Calculated properties

| compound | functional | real part of the refractive index at 589 nm with the electric field 37° off the a axis | index of refraction for b-polarized light (589 nm) | 589 nm refractive index for polarization 29° off the c-axis |
|---|---|---|---|---|
| spiroffite (Mn2Te3O8) | r2SCAN+U shifted to the HSE06 gap | 1.99 | 2.01 | 2.12 |